Computed values

According to RPBE//rev-vdW-DF2, the reaction Cu(CH3CH(CH2)CH3)* → Cu(CH3C(CH2)CH3)* + H* on Al/Cu-terminated η2-CuAl(001) (axes b < c < a) (remark: the barrier may be too low, as DFT didn't follow the whole path) has a reaction barrier measured from the adsorbed reactant of 0.82 eV.
According to r2SCAN+rVV10//rev-vdW-DF2, the reaction chd* → cyclo[CH2CHCHCHCHCH]* + H* on Ir(111) precovered with 1.9 (EtCp) per nm² (1.61 nm² cell, chd: 1,3-cyclohexadiene) (remark: the same calculation in rev-vdW-DF2 missed its lab check on clean surfaces' barriers) has a reaction barrier measured from the adsorbed reactant of 0.47 eV.
According to RPBE//rev-vdW-DF2, N2H4* → NH2NH* + H* on Mo(110) already carrying 6.2 × 10¹⁴ I adatoms/cm² (cell cross-section 1.12 nm^2) has a reaction barrier measured from the adsorbed reactant of 0.85 eV, a reverse activation barrier from the separately adsorbed products of 1.70 eV and a ΔEa,app (covered − clean), with gas-phase reference states of 1.08 eV.
At the rev-vdW-DF2 level, RhCl(PF3)2* → Rh(PF3)2* + Cl* on Rh(211) already carrying 5.6 × 10¹⁴ Al adatoms/cm² (cell cross-section 1.78 nm^2) (remark: this method missed its lab check on clean surfaces' barriers; an adsorbed state may be short-lived; it may split as it lands) shows a reaction barrier measured from the adsorbed reactant of 0.01 eV.